Calculated properties

## monoclinic Ca4BiSbI2 (P2/m, No. 10)
HSE06 results
calculated Eg: 1.61 eV

## orthorhombic Rb2CuMnS4 (Fddd, No. 70)
HSE06 results
calculated Eg: 0.62 eV

## β-indium iodate
GW (G₀W₀@r²SCAN) results
calculated Eg: 5.18 eV

## orthorhombic Cs2TaNiS4 (Fddd, No. 70)
r²SCAN+rVV10 results
calculated Eg: 0.70 eV

## Ca2Ir3O8 (C2/m)
r²SCAN results
calculated Eg: 0.32 eV

## KCeSeS (R3m)
HSE06 results
calculated Eg: 3.15 eV

## tetragonal Ba2Eu2Bi2O (I4/mmm, No. 139)
HSE06 results
calculated Eg: 0.33 eV

## orthorhombic ordered CsNa0.5Li0.5Se (Ibam, No. 72)
r²SCAN+rVV10 results
calculated Eg: 2.80 eV